Simulation summary

crystal	symmetry	theory	remark	formation energy per atom [eV/atom]
Rb3OI	Pm-3m	DFT (r2SCAN)	-	-1.41
ScSbS3	R3c	BLYP	-	-1.20
NaAgIn2S2Te2	C2	r2SCAN+D3(BJ)-ATM	-	-0.68
Cu9Au2Ag	P-3m1	MACE-MPA-0 (machine-learned potential)	-	0.01
NbTi2C2	R-3m	DFT (r2SCAN)	-	-0.83
PtIrSi2	Pmc21	BEEF-vdW	-	-0.68
Nb2TiC2	Immm	SOGGA	-	-0.69
ordered In0.25Ga0.25Al0.5Sb0.25As0.75	Cm	DFT (LDA)	doubtful: it includes the strain energy of another functional's geometry	-0.27